Task: estimate the PBEsol result for ZrHfPd2Si4 in Pm.
Answer: ΔH<sub>f</sub> -0.57 eV per atom

Task: estimate the r2SCAN result for TaMo<sub>2</sub>N<sub>3</sub> in No. 164.
Answer: ΔH<sub>f</sub> -0.67 eV per atom

Q: What does r2SCAN give for Zn3SeTe2 in P3m1?
A: The ΔH<sub>f</sub> is -0.63 eV per atom.

Task: estimate the LDA result for PdPtSTe in Pmm2 (remark: doubtful: it includes the strain energy of another functional's geometry).
Answer: ΔH<sub>f</sub> -0.24 eV per atom

Task: estimate the WC result for NiZnTi<sub>2</sub>O<sub>6</sub> in No. 146 (remark: doubtful: it includes the strain energy of another functional's geometry).
Answer: ΔH<sub>f</sub> -2.29 eV per atom

Task: estimate the WC result for NaNbO3 in P4mm (remark: doubtful: it includes the strain energy of another functional's geometry).
Answer: ΔH<sub>f</sub> -2.53 eV per atom
When NaNbO3 (orthorhombic, Pbcm) is measured, the formation enthalpy is -1287 kJ/mol (298 K).

Task: estimate the PBE result for LuGaN2 in R-3m (remark: doubtful: it includes the strain energy of another functional's geometry).
Answer: ΔH<sub>f</sub> -0.91 eV per atom

Q: What does SevenNet-l3i5 (machine-learned potential) give for AlNbO4 in P21?
A: The ΔH<sub>f</sub> is -2.62 eV per atom.

Q: What does BLYP give for ZrRuC in No. 189 (remark: doubtful: it includes the strain energy of another functional's geometry)?
A: The ΔH<sub>f</sub> is -0.27 eV per atom.

Task: estimate the PBE result for Y2Sc3N5 in Immm.
Answer: ΔH<sub>f</sub> -2.00 eV per atom

Q: What does PET-MAD-S 1.6 (machine-learned potential) give for Hg<sub>2</sub>PbP<sub>2</sub> in No. 115?
A: The ΔH<sub>f</sub> is 0.31 eV per atom.

Q: What does PBEsol give for ordered AgTa<sub>0.5</sub>Nb<sub>0.5</sub>O<sub>3</sub> in No. 5?
A: The ΔH<sub>f</sub> is -1.97 eV per atom.

Q: What does MACE-MPA-0 (machine-learned potential) give for Nb<sub>2</sub>W<sub>3</sub> in No. 12?
A: The ΔH<sub>f</sub> is -0.05 eV per atom.

Q: What does PBE give for YbMnO<sub>2</sub> in No. 166 (remark: not the ground state)?
A: The ΔH<sub>f</sub> is -2.33 eV per atom.

Q: What does r2SCAN give for Zn<sub>3</sub>AlPAs<sub>2</sub> in No. 187?
A: The ΔH<sub>f</sub> is -0.09 eV per atom.

Q: What does revTPSS give for Fe<sub>3</sub>Co<sub>2</sub>Pd in No. 123?
A: The ΔH<sub>f</sub> is -0.05 eV per atom.

Q: What does MACE-MPA-0+D3(BJ) (machine-learned potential) give for ScPb<sub>2</sub>BiO<sub>6</sub> in No. 123?
A: The ΔH<sub>f</sub> is -1.79 eV per atom.

Task: estimate the PET-OMAD-S (machine-learned potential) result for InB<sub>5</sub>P<sub>6</sub> in No. 38 (remark: doubtful: it includes the strain energy of another functional's geometry).
Answer: ΔH<sub>f</sub> 0.30 eV per atom

Task: estimate the PBE result for Nd<sub>2</sub>Co<sub>17</sub>B<sub>3</sub> in No. 166.
Answer: ΔH<sub>f</sub> -0.03 eV per atom

Q: What does LDA give for Ge3Ga2Se6 in R3m?
A: The ΔH<sub>f</sub> is -0.36 eV per atom.

Task: estimate the PET-MAD-S 1.6 (machine-learned potential) result for SnSi<sub>5</sub>C<sub>6</sub> in No. 156.
Answer: ΔH<sub>f</sub> -0.06 eV per atom

Task: estimate the PBEsol result for CsNbO3 in Amm2 (remark: doubtful: it includes the strain energy of another functional's geometry).
Answer: ΔH<sub>f</sub> -2.45 eV per atom

Task: estimate the PBE result for Mn3TeO6 in R3 (remark: doubtful: it includes the strain energy of another functional's geometry).
Answer: ΔH<sub>f</sub> -1.22 eV per atom

Task: estimate the revTPSS result for LaRu<sub>2</sub>BiO<sub>6</sub> in No. 155 (remark: doubtful: it includes the strain energy of another functional's geometry).
Answer: ΔH<sub>f</sub> -1.52 eV per atom

Q: What does WC give for BiTlTe<sub>2</sub> in No. 140 (remark: doubtful: it includes the strain energy of another functional's geometry)?
A: The ΔH<sub>f</sub> is -0.16 eV per atom.

Q: What does PET-OMat-S (machine-learned potential) give for Sn3Ge5 in P-43m?
A: The ΔH<sub>f</sub> is 0.04 eV per atom.

Q: What does PBE+D3(BJ) give for B<sub>4</sub>N<sub>3</sub>Sb in No. 44?
A: The ΔH<sub>f</sub> is 0.12 eV per atom.

Task: estimate the PBEsol result for GaSb2P2As in P3m1.
Answer: ΔH<sub>f</sub> 0.14 eV per atom

Q: What does optB86b-vdW give for Na<sub>4</sub>VSiF<sub>12</sub> in No. 166 (remark: doubtful: it includes the strain energy of another functional's geometry)?
A: The ΔH<sub>f</sub> is -3.03 eV per atom.

Task: estimate the rSCAN result for Y<sub>4</sub>SbO<sub>4</sub>Cl in No. 10 (remark: doubtful: it includes the strain energy of another functional's geometry).
Answer: ΔH<sub>f</sub> -3.20 eV per atom

Task: estimate the rev-vdW-DF2 result for Ge<sub>2</sub>InSbS<sub>5</sub> in No. 160.
Answer: ΔH<sub>f</sub> -0.41 eV per atom

Task: estimate the PBEsol result for Pb<sub>3</sub>HfTi<sub>2</sub>O<sub>9</sub> in No. 65.
Answer: ΔH<sub>f</sub> -2.40 eV per atom